Computed values

r²SCAN on HSE06 geometries run on ordered Hf₀.₅Zr₀.₅O₂ in Pc, tungsten–strontium complex (W_Hf–Sr_Hf), polar orthorhombic phase, Hf and Zr in alternate (001) planes, charge +1, spin 1/2, about C1 symmetry, nucleus: W with 7 O at 1.77 to 2.30 Å, part of the defect, 3.77 Å from the atom with the most spin (remark: transition-metal guests' couplings missed their lab check; this charge is never the stable one; the isotropic part lacks core polarization; in a test radical the isotropic part was over 25% off the all-electron value) finished: anisotropic ¹⁸³W hyperfine coupling constant b (A∥ = a + 2b) = 0.03 MHz
HSE06 run on monoclinic HfO2 in P21/c, Si on Hf's site next to W on Hf's site, charge -1, spin 1/2, about C1 symmetry, nucleus: W with 7 O at 2.04 to 2.18 Å, part of the defect and with the most spin (remark: transition-metal guests' couplings missed their lab check; may be spin-contaminated; the orbital term is left out, and may be large; the isotropic part lacks core polarization; in a test radical the isotropic part was over 25% off the all-electron value) finished: anisotropic ¹⁸³W hyperfine coupling constant b (A∥ = a + 2b) = -18.5 MHz